Calculated properties

SrPt$_2$B$_2$C [I4/mmm]
functional: r²SCAN
bulk modulus: 179 GPa